First-principles data

YRu4Sn6 [I-42m], indium incorporated on the tin sublattice (site 1 of 2), 1 out of 18 | r2SCAN+D3(BJ) | density of states within about 0.4 eV of the Fermi level 0.620 states/eV per atom